Computed values

| Compound | System | Theory | Remark | E<sub>ad</sub> (negative values indicate attraction to the surface) [eV] |
|---|---|---|---|---|
| AlMe3 adsorbed on a free monolayer of WSe2 | undissociated, 0.66 molecules/nm² | RPBE-D3//r2SCAN+rVV10 | not checked against measurements; counts from the monomer, though the vapour can be largely dimers | -0.63 |